Computed values

According to DFT (PBE), zincblende BiGa (remark: without LO-TO splitting) has a highest Γ-point phonon frequency of 172 cm⁻¹.